optB88-vdW on rev-vdW-DF2 geometries run on 4H-SiC(0001) surface with 1 ML OH (one per outermost Si atom), ordered monolayer of the aminosilane C8H21NSi (O-H* + R-SiMe2(NMe2) → O-SiMe2R* + HNMe2, R = butyl), surface density 2.04 molecules per nm², 1 in each cell (remark: this kind of calculation missed its lab check; on the hexagonally stacked one of this polytype's two terraces; such changes were mostly too negative; the uncoated slab has two close forms, which differ in work function) finished: coating-induced work function change Δφ from the vacuum level shift under flat-band conditions = 0.04 eV
optB88-vdW on rev-vdW-DF2 geometries run on uncoated rutile-phase SnO2(110), ordered monolayer of the phosphonic acid C11H25O3P (R-PO(OH)2 → RPO3H* + H*, R = undecyl, H* on a surface anion), surface density 3.11 molecules per nm², 2 in each cell (remark: this kind of calculation missed its lab check; sensitive to the slab's thickness; such changes were mostly too negative; a proton has passed between the heads, so the equation gives their average form) finished: coating-induced work function change Δφ from the vacuum level shift under flat-band conditions = -1.33 eV
r²SCAN+rVV10 on rev-vdW-DF2 geometries run on bare AlN(10-10), ordered monolayer of the carboxylic acid C7H6O2 (R-COOH → RCOO* + H*, R = phenyl, H* on a surface anion), 2.59 molecules per nm², 2 per cell (remark: this kind of calculation missed its lab check; such changes were mostly too negative) finished: coating-induced work function change Δφ from the vacuum level shift under flat-band conditions = -1.63 eV
r²SCAN+rVV10 on rev-vdW-DF2 geometries run on clean β-Ga2O3 (010) surface, ordered monolayer of the sulfonic acid C10H5F17O3S (R-SO3H → RSO3* + H*, R = 1H,1H,2H,2H-perfluorodecyl, H* on a surface anion), surface density 1.46 molecules per nm², 1 in each cell (remark: this kind of calculation missed its lab check; such changes were mostly too negative) finished: coating-induced work function change Δφ from the vacuum level shift under flat-band conditions = -0.17 eV